- Ba5BiO2Sb (space group #123): HSE06 hybrid DFT calculated min. direct gap 0.82 eV, calculated electronic band gap Eg with SOC included 0.52 eV, calculated direct gap Eg,dir with spin-orbit coupling included 0.52 eV
- I6O18PtTl2 (space group #148): r2SCAN meta-GGA calculated min. direct gap 2.53 eV, calculated electronic band gap Eg with SOC included 2.51 eV
- CuFe2Ir (space group #123): r2SCAN meta-GGA abs(m_spin) on Fe (SOC) 3.19 μB
- GeLa6P2Se3 (space group #12): r2SCAN+rVV10 density of electronic states at εF 0.34 per eV per atom
- ordered TlI0.4Cl0.6 (space group #12): r2SCAN+rVV10 energy separation between the two highest valence bands 0.39 eV
- UTe2Br6 (space group P-1): r2SCAN+rVV10 U–Br nearest-neighbor distance 2.64 Å, closest Te–Te contact distance 2.71 Å
- Ir2MgZr2 (space group #71): r2SCAN meta-GGA unscreened Drude plasma energy 4.11 eV, smallest principal Drude plasma energy ħω_p 3.37 eV, lowest plasmon frequency 11.80 eV, solar absorptance of an opaque sample 46 %, visible light transmission (VLT) through a 10 nm film 31 %, energy width ΔE of the hyperbolic window 0.00 eV
- BrCl2RbSn (space group #11): r2SCAN+rVV10 occupied Br 4p band centre relative to the VBM -1.73 eV, Cl 3p electron count per atom (filled states) 5.5, occupied Cl 3p band centre relative to the VBM -2.33 eV
- Cl12La7Zn (space group #148): r2SCAN+rVV10 in-plane (ab) hole effective mass 5.6 m_0, c-axis hole effective mass 0.18 m_0
- BaO8RhV2 (space group #147): HSE06 hybrid DFT calculated min. direct gap 1.56 eV
- MoO6Sr2U (space group #14): r2SCAN+U net magnetization 0.32 T
- TlRuF6 (space group R-3m): r2SCAN meta-GGA magnetization M 0.00 μB per atom
- AuCa2Rh (space group #123): r2SCAN meta-GGA unscreened Drude plasma energy 4.22 eV, smallest principal Drude plasma energy ħω_p 4.02 eV, lowest plasmon frequency 11.00 eV, −ε1/ε2 at 633 nm 0.97, solar absorptance of an opaque sample 34 %, visible light transmission (VLT) through a 10 nm film 37 %
- AgCu5Zn2 (space group #38): r2SCAN meta-GGA C11 241 GPa, C12 89.4 GPa, C13 92.2 GPa, C22 208 GPa, C23 122 GPa, C33 199 GPa
- CdO6SbW (space group #102): r2SCAN+U mean atoms-in-molecules (AIM) charge on Cd 1.40 e, mean atoms-in-molecules (AIM) charge on W 2.93 e, mean atoms-in-molecules (AIM) charge on Sb 3.06 e, mean atoms-in-molecules (AIM) charge on O -1.23 e
- Cl6IPa (space group #2): r2SCAN+rVV10 shifted to the HSE06 gap zero-frequency electronic refractive index 1.94, ε∞ 3.76, refractive index n (λ = 589 nm) 2.02, birefringence Δn at long wavelengths 0.384, Δn at 589 nm 0.449, Abbe number Vd 14
- CuPd8Zn2 (space group #12): r2SCAN meta-GGA formation energy from the elements -0.27 eV per atom
- AlBTa (space group #63): r2SCAN meta-GGA real dielectric function ε1(633 nm) 12, Im(ε) at 633 nm 11
- IrNiO6Sr2 (space group #1): HSE06 hybrid DFT calculated min. direct gap 1.99 eV
- Cu2GeSe2Te (space group #44): r2SCAN meta-GGA Drude plasma energy ħΩ_p 0.45 eV, rms Fermi velocity ⟨v_F²⟩^(1/2) 2.80 ×10⁵ m/s, ρλ 710 ×10⁻¹⁶ Ω m², minimum plasma frequency 0.32 eV, maximum Drude plasma frequency 0.60 eV, figure of merit ρλ along the optimal transport axis 438 ×10⁻¹⁶ Ω m²
- beta-bismuth ferrite (space group #62): r2SCAN+U separation of the two highest valence bands in the VBM spin channel 0.00 eV
- PtSi2Sr2 (space group #12): r2SCAN meta-GGA Im ε_inter at ħω = 3 eV 7.8, Im ε_inter at ħω = 5 eV 5.7
- CuNb2Ni (space group #123): r2SCAN meta-GGA worst-axis ρ0λ 11.0 ×10⁻¹⁶ Ω m²
- TlCaCeBr6 (space group P-31c): HSE06 hybrid DFT largest absolute integrated magnetization in any Ce atomic sphere 0.99 μB
- Ca2IrH5 (space group I4mm): r2SCAN meta-GGA dE_g/dP 0.2 meV/GPa, calculated band gap volume deformation potential -0.01 eV, calculated aV (lowest direct gap) -0.01 eV, bulk modulus under hydrostatic loading 55.8 GPa
- K4LiO12Pu3 (space group #1): r2SCAN+U V/N 15.3 Å^3/atom
- GaLaPdPt (space group #187): r2SCAN meta-GGA V/N 20.6 Å^3/atom
- CaBi2Ta2O9 (calcium bismuth tantalate) (space group #12): r2SCAN meta-GGA dE_g/dP 2.1 meV/GPa, calculated band gap volume deformation potential -0.14 eV, calculated aV (lowest direct gap) 0.94 eV, bulk modulus under hydrostatic loading 66.9 GPa
- Ca2Ir3V (space group #194): r2SCAN meta-GGA Vzz at the Ca nucleus 2.03 ×10²¹ V/m², η of the EFG at Ca 0.00, Ca quadrupolar coupling constant CQ (absolute value) 2.00 MHz, highest zero-field quadrupole resonance frequency of the Ca nuclei 0.429 MHz, Vzz at the V nucleus -6.22 ×10²¹ V/m², η of the EFG at V 0.00
- CdO4Sb2 (space group #12): r2SCAN+rVV10 E above hull 17 meV/atom, cohesive energy of the solid 4.04 eV per atom, ρ 6.26 g cm⁻³, formation enthalpy with spin-orbit coupling -1.411 eV per atom
- CrInLa3S7 (space group #1): r2SCAN meta-GGA La 5d electron count per atom (filled states) 1.7, La 4f electron count per atom (filled states) 0.2, occupied La 4f band centre relative to the VBM -2.78 eV, Cr 3d electron count per atom (filled states) 4.8, occupied Cr 3d band centre relative to the VBM -2.20 eV, In 5s electron count per atom (filled states) 0.9
- C28H18Cl6Cu2N2O16 (space group #2): r2SCAN+rVV10 H–O nearest-neighbor distance 0.97 Å, N–H nearest-neighbor distance 1.04 Å, H–C nearest-neighbor distance 1.08 Å, C–O nearest-neighbor distance 1.23 Å, closest C–C contact distance 1.37 Å, C–Cl nearest-neighbor distance 1.72 Å